DFT results

At the the study of doping limits (r2SCAN, against HSE06's band edges) level, Ag2ZnSnS4 (I-42m) shows an n-type doping limit (E$_{CBM}$ − E$_F$) of 0.22 eV and a p-type doping limit above the VBM of 0.06 eV.